DFT results

crystal & space group & theory & shear modulus [GPa] & Young's modulus [GPa] \\
\hline
Sr3MgCdSb2Te2 & P3m1 & r²SCAN+rVV10 & 25 & 61 \\